Formula & Space group & Case & Method & Result \\
\hline
ordered Mg$_{0.2}$Cd$_{0.4}$Hg$_{0.4}$S$_{0.4}$Te$_{0.6}$ & Cm & - & DFT-LDA & heat of formation -0.5 eV atom⁻¹ \\
PbAuNa & Fmmm & (110) slab, t$_{film}$ = 7.3 Å & PET-OMAD-S (machine-learned potential) & E$_{surf}$ 0.5 J/m2 \\
TiMoS$_{3}$Te & P3m1 & substitutional Sb on the S site ($\mathrm{Sb_{S}}$) (site 1 of 3), x_Sb = 16.7% & PBE+D3(BJ) & net spin magnetic moment per cell 0.573 μ_B; maximum atom-resolved spin moment 0.215 μ_B \\
PtSnS$_{4}$ & P2/m & - & DFT-LDA & calculated band-gap energy 0.6 eV \\